DFT results

formula & symmetry & method & cell length a [Å] & cell length c [Å] \\
\hline
CuZnS$_{2}$ & P$\bar{4}$m2, #115 & r2SCAN meta-GGA & 3.691 & 5.399 \\